1. tetragonal NaAgGa2Te4 (I-42m): MACE-MPA-0 (machine-learned potential) formation energy -0.42 eV/atom
2. triclinic InSeO3F (P-1): GGA-PBEsol formation energy -1.44 eV/atom
3. tetragonal La2Ir4GeSi3 (P-4m2): PET-MAD-S 1.6 (machine-learned potential) formation energy -1.06 eV/atom
4. cubic Pb6SnO8 (Fm-3m): GGA-PBEsol formation energy -1.15 eV/atom
5. tetragonal Cs3OsO4 (I4/mmm): TM (remark: doubtful: it includes the strain energy of another functional's geometry) formation energy -1.37 eV/atom
6. tetragonal AuCu2Al (P4/mmm): PET-OMAD-S (machine-learned potential) formation energy -0.24 eV/atom
7. Sc8AsP5S2 (Immm): HSE formation energy -1.83 eV/atom
8. trigonal Mg2ZnO3 (P-3m1): GGA-PBEsol formation energy -2.35 eV/atom
9. cubic ScBi (Pm-3m): LDA formation energy -0.52 eV/atom
10. rhombohedral V2WMo2 (R-3m): GGA-PBEsol formation energy -0.12 eV/atom
11. cubic ZrTl6 (Fm-3m): LDA formation energy 0.03 eV/atom
12. tetragonal Ce2ZnNiN (P4/mmm): HSE formation energy -0.42 eV/atom
13. Mg2CdHg4Te7 (R3m): AM05 (remark: doubtful: it includes the strain energy of another functional's geometry) formation energy -0.39 eV/atom
14. monoclinic Li3MgPt4Zn4 (Cm): vdW-DF3-opt1 formation energy -0.57 eV/atom
15. tetragonal Rb2GeH5F (I4mm): GGA-PBEsol formation energy -0.55 eV/atom
16. monoclinic ZrTaFe7 (Cm): GGA-PBEsol formation energy -0.17 eV/atom
17. monoclinic Cu3Al2InSe6 (C2): LDA (remark: doubtful: it includes the strain energy of another functional's geometry) formation energy -0.44 eV/atom
18. monoclinic K2HgSiSSe3 (Cm): r²SCAN formation energy -0.87 eV/atom
19. monoclinic YGaN2 (C2/m): WC (remark: doubtful: it includes the strain energy of another functional's geometry) formation energy -1.12 eV/atom
20. LiMnPO (Pmma): r²SCAN formation energy -1.34 eV/atom
21. tetragonal BeAg2SnSe4 (I-4): MACE-MPA-0 (machine-learned potential) formation energy -0.39 eV/atom
22. Mg3RuPd2InGa2 (Amm2): HSE formation energy -0.54 eV/atom
23. orthorhombic K2Ag2TiSe4 (C222): r²SCAN formation energy -1.07 eV/atom
24. Ca2Ni3As (R-3m): r²SCAN formation energy -0.39 eV/atom